1. Ru(acac)3* → Ru(acac)2* + acac* on O-precovered Ru(0001) (5.0 O/nm²), 1.59 nm² cell, acac: acetylacetonate: r2SCAN+rVV10//rev-vdW-DF2 (remark: the same calculation in rev-vdW-DF2 missed its lab check on clean surfaces' barriers; the barrier may be far too high, as the path may not begin at the reactant's lowest pose; DFT didn't follow the whole path; the clean surface's value is doubtful) energy of the transition state less that on the clean surface, both relative to the gas 1.44 eV